First-principles data

Q: What does GGA-PBEsol give for Rh4CoAl5 in No. 123?
A: The lowest zone-center optical phonon frequency (negative if imaginary) is 82.30 cm-1.

Q: What does GGA-PBEsol give for IrAl6Si2 in P-62m?
A: The volume is 15.9 Å³/atom.

Q: What does GGA-PBEsol give for the (11-20) surface plane of IrCo3 in No. 187 (3.9 Å film)?
A: The E_surf is 2.91 J/m².

Q: What does HSE06 hybrid DFT give for the (100) surface plane of magnesium selenite in No. 62 (8.8 Å film)?
A: The computed direct band gap is 4.831 eV.

Q: What does HSE06 hybrid DFT give for WPd4 in No. 87?
A: The electronic DOS in a window of about ±0.2 eV centered on the Fermi energy is 0.540 states/eV per atom.

Task: estimate the r2SCAN meta-GGA result for Ce substituting for Sc in thortveitite-type Sc2Ge2O7 in C2/m (1 in 6).
Answer: net spin magnetisation per cell 1.001 Bohr magnetons and maximum spin magnetic moment on a single atom 0.972 Bohr magnetons

Q: What does r2SCAN+D3(BJ) give for As incorporated on the P sublattice (site 4 of 4) in Zr7P4 in No. 2 (1 in 16)?
A: The substitutional energy is 0.46 eV.

Task: estimate the r2SCAN+SOC result for the (100) surface plane of PdAu2Al6 in No. 71 (6.3 Å film).
Answer: E_surf 1.37 J/m²

Q: What does DSH+SOC give for K2SiAs2 in Ibam?
A: The computed largest eigenvalue gap in the neighborhood of the Fermi level is 2.182 eV and the computed energy gap between occupied and unoccupied states is 2.182 eV.

Task: estimate the GGA-PBEsol result for Al incorporated on the Ga sublattice (site 3 of 3) in Ca2Cu3ZnGa4 in No. 115 (1 in 16).
Answer: electronic DOS in a window of about ±0.4 eV centered on the Fermi energy 0.419 states/eV per atom

Q: What does GGA-PBEsol give for Cd incorporated on the Zn sublattice in a sheet of zinc molybdate (1 in 6) (remark: doubtful)?
A: The valence band maximum below the vacuum level is 7.48 eV.

Q: What does GGA-PBEsol give for Al incorporated on the Ge sublattice in a sheet of germanium monoselenide (3.7% Al)?
A: The net spin magnetisation per cell is 1 Bohr magnetons and the maximum spin magnetic moment on a single atom is 0.225 Bohr magnetons.

Q: What does SCAN give for the (10-10) surface of LiCl in P63/mmc (12.3 Å film)?
A: The valence band maximum below the vacuum level is 7.93 eV.

Q: What does vdW-DF-C09 give for PdSeS in No. 156 (remark: doubtful: it includes the strain energy of another functional's geometry)?
A: The mixing energy relative to PdSe2 and PdS2 in the P-3m1 structure is 6.823 meV atom⁻¹.

Q: What does PET-OMat-S (machine-learned potential) give for a neutral Ti vacancy (next to 1 N and 2 O) in Ti8N4O in No. 115 (26-atom cell, from the pure elements)?
A: The formation energy is 2.41 eV.

Task: estimate the DFT-LDA result for Pt2Ni3 in No. 166.
Answer: electronic DOS in a window of about ±0.4 eV centered on the Fermi energy 1.562 states/eV per atom, spin polarisation in the vicinity of the Fermi level -47.63 % and maximum spin magnetic moment on a single atom 0.696 Bohr magnetons